* monoclinic Ta2VO6 (space group C2/m), (010)-oriented surface, 5.6 Å thin film: CHGNet 0.3.0 (machine-learned potential) γ_surf 0.7 J m-2